Calculated properties

A Mg-for-Co substitution in cobalt nickel silicide CoNiSi [Pnma] (1-in-8 replacement) was studied in PET-OMat-S (machine-learned potential), where its ΔE_sub equals 0.68 eV.